Computed values

DFT (r2SCAN) predicts that spinel Li2MgTi3O8 has a net magnetic moment μ of 0.00 μB per atom.
DFT (r2SCAN) predicts that CaY2Ir2GeSi2(010) surface (Cmcm, orthorhombic) has a surface energy of 1.00 J/m^2.
the study of a defect in HSE06 (on r2SCAN's structures) gives F on O's site in LiVO(P2O7) (P21/c) a depth of the deepest CTL from the closest band edge (HSE06 hybrid functional) of 1.20 eV and a dopant donor ionisation energy from the conduction-band edge calculated with HSE06 of 2.10 eV.
DFT (r2SCAN) predicts that LiAgAu2Ti2O6 (Ama2) has a volume of 12.2 Å3/atom.